| Formula | Symmetry | System | Functional | Electron effective mass [mₑ] |
|---|---|---|---|---|
| K₂PtC₂ | P3̄m1 | +2% (0001) biaxial strain | DFT-PBE | 0.26 |